Computed values

According to rev-vdW-DF2, W substituting for one Al atom in the outermost atomic layer of Al-terminated RuAl(100) (remark: this method missed its lab check on pure metals) has a substitution energy (W taken from solid W, Al returned to solid Al) of 2.40 eV and a segregation energy (from the like site 5.8 Å deep, negative if this site is favored) of 2.08 eV. At the ωB97M(2)//PBE0-D3(BJ) level, the gas-phase reaction Fe(CO)4(N2) → Fe(CO)3(N2) + CO (remark: this method missed its lab check; far from the other functionals; a ground state's spin is unsure) shows a bond dissociation enthalpy at 298 K of 214.4 kJ/mol.